Calculated properties

PBE predicts that orthorhombic Ga2In2P2SbAs (Pmm2) (SL with (m, n) = (3, 3)) has a volume of 26.6 Å³/atom. SCAN gives trigonal Ni3Co3N2 (P321) (SL with (m, n) = (1, 1)) a magnetic moment of 0.43 μB/atom. PET-MAD-S 1.6 (machine-learned potential) gives cubic PbCdCs2F6 (Fm-3m) (SL with (m, n) = (1, 1)) a shear modulus (Hill average) of 21.67 GPa, a Young's modulus (Hill average) of 57.02 GPa, a Poisson's ratio (Hill average) of 0.316, a longitudinal speed of sound in a polycrystal of 3.723 km/s, a transverse speed of sound in a polycrystal of 1.932 km/s and an elastic Debye temperature of 237.2 K. PBE predicts that orthorhombic PtNiCo2Si4 (Pmm2) (SL with (m, n) = (1, 1)) (remark: doubtful: it includes the strain energy of another functional's geometry) has a formation energy of -0.45 eV/atom.